Simulation summary

ordered LiIn0.5Ga0.5Te2 (I-4), pressurized to 8 GPa by r²SCAN → a-axis lattice constant 5.975 Å, c 11.77 Å, crystallographic density Dx 5.603 g/cm³, average distance from each atom to its closest neighbor 2.544 Å, ⟨d⟩ from the Li site to its 4 NNs 2.526 Å
ordered HgSe0.25Te0.75 (Pmm2) by PET-MAD-S 1.6+D3(BJ) (machine-learned potential) (remark: without LO-TO splitting) → top zone-centre optical mode 159 1/cm
TiTaSi (I4/mmm), using the ZrTiSi cell parameters by PBEsol (remark: doubtful) → direction-averaged Drude plasma frequency 3.809 eV, c-axis unscreened plasma energy 2.737 eV
NbSi3CGe3 (Pmm2) by HLE17 → near-Fermi-level density of states (DOS, window half-width ≈ 0.2 eV) 0.439 states/eV per atom
ordered Mg0.4Zn0.6O (Imm2) by HSE06 → elastic Debye temperature θD 475.0 K
AlIn2Zr (I4/mmm), using the ZrIn2Ga cell parameters by r²SCAN → average distance from each atom to its closest neighbor 2.904 Å, ⟨d⟩ from the Al site to its 12 NNs 3.097 Å
beta-molybdenum disilicide, under biaxial strain of +1.2% in the (10-10) plane by HSE06 → computed Eg (direct) 1.119 eV, strain energy per atom 6.356 meV atom⁻¹, mean in-plane stress (negative in compression) 6.300 GPa
ZnCuPtSr (R3m) by optB88-vdW → formation energy from the elements -0.54 eV atom⁻¹